DFT results

With PET-OMat-S (machine-learned potential), we obtain for BiCa in P63/mmc, hexagonal ((0001) biaxial strain, ε = -1.6%) a frequency of the lowest Γ-point optical mode (negative values denote imaginary frequencies) of 67.16 cm⁻¹.
With LDA, we obtain for CaGe4O9 in C2, monoclinic ((010) biaxial strain, ε = -1%) a strain energy per atom of 1.735 meV atom⁻¹ and an average in-plane stress (tensile positive) of -2.419 GPa.
Calculations on Br2Cl2KNa2Tl in P2/m, monoclinic with SCAN yield a theoretical VBM–CBM gap of 3.96 eV.
With MACE-MPA-0 (machine-learned potential), we obtain for Hg3S2Se2Zn in C2, monoclinic an incompressibility of 47 GPa.
Calculations on MgNa2SnTe4 in P2/m, monoclinic with PBEsol yield a density of states within about 0.2 eV of the Fermi energy of 0.362 states/eV per atom, an isotropic shear modulus μ (Hill approximation) of 14.62 GPa, a Hill Young's modulus E_H of 37.98 GPa, a Poisson's ratio (Voigt–Reuss–Hill average) of 0.299, a polycrystalline longitudinal sound velocity of 3.193 km/s and a S-wave velocity of the polycrystalline material of 1.710 km/s.
With HSE06, we obtain for CsI6InRb2 in R3, rhombohedral a theoretical VBM–CBM gap of 2.86 eV.
Calculations on Au8Ni in I4/mmm, tetragonal with r2SCAN yield a density of states within about 0.2 eV of the Fermi energy of 0.360 states/eV per atom.
With vdW-DF3-opt2, we obtain for Mg2Rh4SiZn in P4/mmm, tetragonal (remark: doubtful: it includes the strain energy of another functional's geometry) a ΔE_f of -0.64 eV per atom.
Calculations on GeS2Se4Sn2 in P3m1, trigonal with HSE06+D3(BJ) yield a ΔE_f of -0.38 eV per atom.
Calculations on AsB2P in Cm, monoclinic with r2SCAN+D3(BJ) yield a maximum zone-centre phonon frequency ω_max of the modelled cell of 783.0 cm⁻¹.
Calculations on Al2In2PSb3 in R3m, rhombohedral ((0001) biaxial strain, ε = -3%) with r2SCAN (remark: without LO-TO splitting) yield an ω_max(Γ) of 417 cm⁻¹.
Calculations on GeNi2PdSi2 in P4mm, tetragonal with HSE06 yield an incompressibility of 152 GPa.
With rVV10, we obtain for Hf2NbS3Te3 in P3m1, trigonal a cell parameter a of 3.725 angstrom, a c-axis lattice parameter of 19.20 angstrom, a density of 6.683 g/cm3 and a mean nearest-neighbour distance of 2.704 angstrom.
Calculations on WTiGe2 in P-6m2 with PET-OMAD-S (machine-learned potential) (remark: without LO-TO splitting) yield an ω_max(Γ) of 323 cm⁻¹.
With HSEsol+SOC, we obtain for CNNbTi in P4mm, tetragonal a volume per atom of 10.1 A^3/atom.
With PBEsol, we obtain for W2RhAg in I4/mmm (remark: without LO-TO splitting) an ω_max(Γ) of 229 cm⁻¹.